DFT results

Crystal & Space group & Functional & Remark & Highest zone-center phonon [cm-1] \\
\hline
ordered Cd₀.₃₇₅Hg₀.₃₇₅Zn₀.₂₅Se & Cmm2 & Stillinger-Weber (force field) & without LO-TO splitting & 295 \\